- Sr2Pt3ZnGe4 [P-4m2], Co substituting for Pt (4-fold site), 16.7% Co: optPBE-vdW N(E) within ~0.4 eV of E$_F$ 0.517 states/eV per atom
- Nb$_3$CoSb [#11]: HSE06 hybrid DFT N(E) within ~0.4 eV of E$_F$ 0.473 states/eV per atom
- MgPd5Te [P4/mmm], I substituting for Te, 1 in 4: r2SCAN+SOC N(E) within ~0.4 eV of E$_F$ 0.325 states/eV per atom
- Y$_5$Ge$_6$ [#65], Si incorporated on the Ge sublattice (Si$_{Ge}$) (9-fold site), 1 of 18 replaced: DFT-LDA N(E) within ~0.4 eV of E$_F$ 0.464 states/eV per atom
- L12 Ni$_3$Ge, Sb incorporated on the Ni sublattice (Sb$_{Ni}$), 1 of 24 replaced: r2SCAN meta-GGA (remark: doubtful: the average over energy may be far from the value at the Fermi level itself, and can even change the other way) N(E) within ~0.4 eV of E$_F$ 0.616 states/eV per atom
- Sc4CuC2Sb [P-6m2], neutral Sb-on-Cu antisite, 32-atom cell: r2SCAN meta-GGA N(E) within ~0.4 eV of E$_F$ 0.428 states/eV per atom
- L12 TiPd$_3$, W incorporated on the Ti sublattice (W$_{Ti}$), 1 of 8 replaced: r2SCAN+rVV10 N(E) within ~0.4 eV of E$_F$ 0.965 states/eV per atom
- In7As3Sb4 [C2/m]: rev-vdW-DF2 N(E) within ~0.4 eV of E$_F$ 0.531 states/eV per atom
- Y2Co2Ga [C2/c]: DFT-LDA N(E) within ~0.4 eV of E$_F$ 0.899 states/eV per atom, largest single-site spin moment (m$_{max}$) 0.002 Bohr magnetons
- Ca$_3$Pt$_2$Rh$_2$Ge$_4$ [#71], neutral Ge vacancy (V$_{Ge}$) (3-fold site), cell size N$_{atoms}$ = 33: r2SCAN+SOC N(E) within ~0.4 eV of E$_F$ 0.386 states/eV per atom
- ordered Cu$_2$Te$_{0.5}$Se$_{2.5}$ [#59]: WC N(E) within ~0.4 eV of E$_F$ 0.582 states/eV per atom
- Mg$_3$Y$_3$CuZnGa [#143], neutral Y vacancy (V$_{Y}$), cell size N$_{atoms}$ = 27: r2SCAN meta-GGA N(E) within ~0.4 eV of E$_F$ 0.724 states/eV per atom